We ran PET-OMAD-S+D3(BJ) (machine-learned potential) on LiMgBi (P63mc) and found that its E_form is -0.39 eV/atom.
We ran r²SCAN on monoclinic Pt3GeSi2 (Cm) and found that its E_form is -0.39 eV/atom.
When trigonal TiSSe (P3m1) is calculated with rVV10, the E_form is -1.26 eV/atom.
When Rh4Ni (I4/m) is calculated with r2SCAN+rVV10, the E_form is 0.04 eV/atom.
When SnPtS2Se2 (C2/m) is calculated with optB88-vdW (remark: doubtful: it includes the strain energy of another functional's geometry), the E_form is -0.41 eV/atom.
When monoclinic Ge2SnTe4 (C2/m) is calculated with PET-OMAD-S (machine-learned potential), the E_form is -0.08 eV/atom.
When Na3Cu2AuC6 (C2/m) is calculated with optB88-vdW, the E_form is 0.26 eV/atom.
When Al3PBi2 (P3m1) is calculated with LDA, the E_form is -0.10 eV/atom.